Calculated properties

Task: estimate the PBEsol result for a (100) film of Co3Si (about 8 Å thick).
Answer: workfunction 5.0 eV

Task: estimate the HSEsol result for a trirutile nickel tantalate(001) slab (d_slab = 13.5 Å).
Answer: electron affinity 4.5 eV

Task: estimate the MACE-MPA-0 (machine-learned potential) result for Fe5Ge3 (iron germanide) [Im-3m].
Answer: volume 12 Å^3/atom

Task: estimate the WC result for an intermetallic YZr3(10-11) slab [P63/mmc] (d_slab = 7.7 Å).
Answer: density of states within about 0.2 eV of the Fermi energy 1.150 states/eV per atom